First-principles data

Mn on Ga's site next to Zn on Ga's site in wurtzite GaN [P63mc] (charge 0, spin 3/2, about Cs symmetry, nucleus: Ga with 4 N at 1.94 to 1.98 Å, 3.18 Å from the atom with the most spin, mean of 2 alike) was studied in PBEsol on HSE06 geometries (remark: the isotropic part lacks core polarization), where its Fermi contact term for ⁶⁹Ga equals 14.2 MHz and its ⁶⁹Ga anisotropic hyperfine parameter b (A∥ = a + 2b) equals 0.97 MHz.